{"compound": "In2O3:Br (Ia-3, [Br] = 9.5×10²⁰ cm⁻³, 2.08% of O sites)", "system": "periodically repeated neutral dopants, lattice constants fixed at the undoped r2SCAN values, no SOC", "method": "HSE06 on r2SCAN geometries", "remark": "not checked against measurements", "number of free electrons per dopant": 1, "calculated band gap of the undoped host [eV]": 2.587}
{"compound": "Si-doped InN (P63mc, 2.78% of In sites substituted, 8.9×10²⁰ cm⁻³)", "system": "periodically repeated neutral dopants, lattice constants fixed at the undoped r2SCAN values, no SOC", "method": "TASK on r2SCAN geometries", "remark": "not checked against measurements", "number of free electrons per dopant": 1}
{"compound": "c-SrTiO3:Cl (Pm-3m) with Cl_O on 2.08% of O sites, 1.0×10²¹ cm⁻³", "system": "periodically repeated neutral dopants, lattice constants fixed at the undoped r2SCAN values, no SOC", "method": "LAK on r2SCAN geometries", "remark": "not checked against measurements; forms that distort the whole host were lower", "number of free electrons per dopant": 1}
{"compound": "crystalline InGaZnO4 (R3m) at a substitutional Ta doping level of 1.4×10²¹/cm³ (Zn-site fraction 11.1%)", "system": "crystalline, separate Ga and Zn layers, periodic dopants (q = 0, site sym. m), undoped r2SCAN cell, w/o SOC", "method": "LAK on r2SCAN geometries", "remark": "not checked against measurements; another form is close in energy, and other methods may prefer it; one dopant per cell can't show mixed charge states", "number of free electrons per dopant": 2}